Crystal; Case; Theory; Remark; (Δa/a)/N_dopant [Å^3]; Calculated ΔEg from dopant-induced strain only [eV]
heavily C-doped Si₃Ge (P-4m2) with 2.08% substitution on the Si sublattice (7.5×10²⁰ cm⁻³); ordered alloy, periodic array of neutral dopants, site beside 4 Si, at the undoped r2SCAN lattice, site symmetry -42m; r2SCAN; "not checked against measurements; another form is close in energy, and other methods may prefer it"; -8.35; -0.043